Simulation summary

GGA-PBE run on ZrO2 [Pca21], -3.6% biaxial strain in the (100) plane (remark: doubtful) finished: hole mass (harmonic mean over directions) = 1.645 m_e
LAK run on ordered Hf₀.₅Ti₀.₅GeO₄ [C222] (remark: doubtful: it includes the strain energy of another functional's geometry) finished: formation energy = -2.70 eV per atom
PBE+D3(BJ) run on ordered Mg₀.₅Zn₀.₅GeO₃ [R3] finished: formation energy = -1.86 eV per atom
GGA-PBEsol run on CsVMo2O8 [P-3m1], +4.5% shear strain between [11-20] and [0001] finished: mean distance to the nearest neighbour = 1.887 Å, shortest distance from V to its first shell of neighbours = 1.936 Å, longest distance from V to its first shell of neighbours = 1.958 Å
GGA-PBE run on Mn₅FeSn₂ [Amm2] finished: magnetic moment = 1.23 μB per atom
PBE+D3(BJ) run on Ta₃WS₈ [Imm2] finished: calculated band gap = 0.00 eV
GGA-PBEsol run on CoPt3Ni2 [C2/m], -0.75% biaxial strain in the (001) plane finished: density of states within about 0.2 eV of the Fermi level = 1.235 states/eV per atom, spin polarisation near the Fermi level = -61.86 %, largest spin moment on one atom = 1.912 μB, energy relative to the unstrained cell = 1.837 meV/atom, mean in-plane stress, positive in tension = -3.055 GPa
HSE run on Ge2SSe, sheet finished: electron affinity = 2.96 eV
PBE+D3(BJ) run on ZrSnS2Se2 [P3m1] finished: hole mass (harmonic mean over directions) = 0.312 m_e
GGA-PBE run on ordered InP₀.₅As₀.₅ [R3m], +2.4% (112̄0) biaxial strain finished: energy relative to the unstrained cell = 10.30 meV/atom, mean in-plane stress, positive in tension = 2.432 GPa
PET-OMat-S (machine-learned potential) run on NiMo₂ [I4/mmm] finished: shear modulus (Hill average) = 49.03 GPa, Young's modulus (Hill average) = 136.8 GPa, elastic constant C11 = 288.9 GPa, elastic constant C12 = 225.9 GPa, elastic constant C13 = 168.8 GPa, elastic constant C33 = 266.1 GPa
PET-MAD-S 1.6 (machine-learned potential) run on CuAu-I ordered InGaAs2 [P-4m2] finished: volume = 25.6 Å³ per atom